Computed values

With r2SCAN, we obtain for a (01-11) slab of calcium metaniobate (CaNb<sub>2</sub>O<sub>6</sub>) in P-3 a surface energy σ of 0.76 J/m^2.
Calculations on AlTeBr in Pnnm with HSE06 yield a calculated energy band gap of 3.68 eV.
With r2SCAN+U, we obtain for Ta<sub>2</sub>VO<sub>6</sub> in Pbcn a net magnetic moment μ of 0.00 μB/atom.
Calculations on CaY<sub>4</sub>BiSe<sub>4</sub> in I4/m with r2SCAN+rVV10, from the optical spectrum yield a Drude plasma frequency of 4.16 eV.